compound	space group	case	method	result
Al1 Ga1 O3	R3c, no. 161	interstitial fluorine atom (F_{i})	r2SCAN, against HSE06's band edges	donor level below the CBM 3.35 eV; acceptor CTL w.r.t. VBM 2.52 eV; ionisation energy of the defect's deepest level with respect to the closer band edge 2.52 eV
corundum-type Mg4Ta2O9	P-3c1, no. 165	interstitial copper atom (Cu_{i})	r2SCAN, against HSE06's band edges	donor level below the CBM 1.00 eV; ionisation energy of the defect's deepest level with respect to the closer band edge 2.67 eV
B1 O4 Ta1	I4_1/amd, no. 141	interstitial fluorine atom (F_{i})	r2SCAN, against HSE06's band edges	donor level below the CBM 3.23 eV; acceptor CTL w.r.t. VBM 1.98 eV; ionisation energy of the defect's deepest level with respect to the closer band edge 1.98 eV
Si1 Te3 Y1	R-3, no. 148	interstitial hydrogen atom (H_{i})	r2SCAN+rVV10, against HSE06's band edges	donor level below the CBM 0.68 eV; acceptor CTL w.r.t. VBM 0.92 eV; ionisation energy of the defect's deepest level with respect to the closer band edge 0.68 eV; formation energy of interstitial H⁺ with the Fermi level at the valence band maximum 0.76 eV
ZnBe3Te4	Pmn21	interstitial H	r2SCAN, against HSE06's band edges	donor level below the CBM 1.89 eV; acceptor CTL w.r.t. VBM 0.71 eV; ionisation energy of the defect's deepest level with respect to the closer band edge 0.71 eV; formation energy of interstitial H⁺ with the Fermi level at the valence band maximum 1.50 eV
La2 O7 Pt2	Fd-3m, no. 227	nitrogen incorporated on the oxygen sublattice (N_{O})	r2SCAN, against HSE06's band edges	donor level below the CBM 1.84 eV; acceptor CTL w.r.t. VBM 2.02 eV; ionisation energy of the defect's deepest level with respect to the closer band edge 0.66 eV; acceptor PL peak energy 1.64 eV; classical barrier for nonradiative carrier capture 1.76 eV
Bi2MgTiO6	R3	interstitial Li	r2SCAN, against HSE06's band edges	donor level below the CBM 0.58 eV; acceptor CTL w.r.t. VBM 3.43 eV; ionisation energy of the defect's deepest level with respect to the closer band edge 0.58 eV
Ac1 As1 Ba2 O8 Zr3	P4/nmm, no. 129	interstitial hydrogen atom (H_{i})	r2SCAN, against HSE06's band edges	donor level below the CBM 0.77 eV; acceptor CTL w.r.t. VBM 1.13 eV; ionisation energy of the defect's deepest level with respect to the closer band edge 0.77 eV; formation energy of interstitial H⁺ with the Fermi level at the valence band maximum 0.41 eV
Ba2 Bi2 O5	P2_1/c, no. 14	interstitial hydrogen atom (H_{i})	r2SCAN, against HSE06's band edges	donor level below the CBM 0.36 eV; ionisation energy of the defect's deepest level with respect to the closer band edge 0.36 eV; acceptor CTL w.r.t. VBM 2.74 eV; formation energy of H_i⁺ at the VBM relative to H2 gas -1.43 eV
F1 N1 Si1	Pca2_1, no. 29	interstitial sodium atom (Na_{i})	r2SCAN+rVV10, against HSE06's band edges	donor level below the CBM 1.78 eV; acceptor CTL w.r.t. VBM 5.54 eV; ionisation energy of the defect's deepest level with respect to the closer band edge 1.78 eV
La3 Mg2 Se6 Te2 Y1	P2_1/c, no. 14	calcium incorporated on the lanthanum sublattice (Ca_{La})	r2SCAN, against HSE06's band edges	donor level below the CBM 2.42 eV; acceptor CTL w.r.t. VBM 0.14 eV; ionisation energy of the defect's deepest level with respect to the closer band edge 0.14 eV
Ag2 O5 Si1 Zr1	Pnma, no. 62	nitrogen incorporated on the oxygen sublattice (N_{O})	r2SCAN, against HSE06's band edges	donor level below the CBM 1.88 eV; acceptor CTL w.r.t. VBM 1.66 eV; ionisation energy of the defect's deepest level with respect to the closer band edge 1.24 eV; defect PL peak position 1.04 eV; classical barrier for nonradiative carrier capture 0.43 eV
Ca2 Li2 Mg1 Sn2 Te6	R3m, no. 160	interstitial hydrogen atom (H_{i})	r2SCAN, against HSE06's band edges	donor level below the CBM 0.86 eV; ionisation energy of the defect's deepest level with respect to the closer band edge 0.29 eV; acceptor CTL w.r.t. VBM 0.29 eV; formation energy of interstitial H⁺ with the Fermi level at the valence band maximum 1.53 eV
YAlHf2O7	Cmcm	interstitial O	r2SCAN, against HSE06's band edges	donor level below the CBM 4.39 eV; acceptor CTL w.r.t. VBM 2.54 eV; ionisation energy of the defect's deepest level with respect to the closer band edge 2.54 eV
TiSi5O12	C2	interstitial H	r2SCAN, against HSE06's band edges	donor level below the CBM 1.95 eV; acceptor CTL w.r.t. VBM 4.98 eV; ionisation energy of the defect's deepest level with respect to the closer band edge 1.95 eV; formation energy of H_i⁺ at the VBM relative to H2 gas -2.17 eV
Al2 Be1 Mg1 N6 Si2	Cm, no. 8	interstitial sodium atom (Na_{i})	r2SCAN, against HSE06's band edges	donor level below the CBM 0.84 eV; ionisation energy of the defect's deepest level with respect to the closer band edge 0.84 eV; acceptor CTL w.r.t. VBM 5.13 eV